{"compound": "B4 zinc oxide", "system": "oxygen-site phosphorus, M_tot = 1 μ_B at q = 0, M_tot = 0 μ_B at q = -1", "method": "HSE06", "acceptor ionization energy (0/−1) [eV]": 1.79, "(0/−1) charge transition level below the CBM [eV]": 0.75, "experimental value": "ZnO (P63mc): defect level above the valence band = 123 meV (for P, acceptor, photoluminescence)"}
{"compound": "zirconium silicate (ZrSiO4)", "space_group": "No. 141", "system": "titanium interstitial defect", "method": "HSE06", "remark": "a lower state may be missing; less sure for a partly filled d or f shell; the host's gap may be too narrow; this method missed its lab check", "(+4/+3) charge transition level above the VBM [eV]": 2.03, "(+4/+3) charge transition level below the CBM [eV]": 4.43, "(+3/+2) charge transition level above the VBM [eV]": 3.36, "(+3/+2) charge transition level below the CBM [eV]": 3.10, "(+2/+1) charge transition level above the VBM [eV]": 4.57, "(+2/+1) charge transition level below the CBM [eV]": 1.89}